Computed values

Ni3Pt2Au [No. 123] by r²SCAN -> mean Bader basin volume (Ni) 10.2 Å³, mean Bader basin volume (Pt) 16.5 Å³, mean Bader basin volume (Au) 17.1 Å³